Computed values

When holes in RbPbPS4 in P212121 is calculated with r2SCAN+SOC, the thermopower at 900 K for a doping level of 1e+18 cm⁻³ is 816 μV K⁻¹, the thermopower at 900 K for a doping level of 1e+19 cm⁻³ is 618 μV K⁻¹, the thermopower at 900 K for a doping level of 1e+20 cm⁻³ is 419 μV K⁻¹ and the thermopower at 900 K for a doping level of 1e+21 cm⁻³ is 221 μV K⁻¹.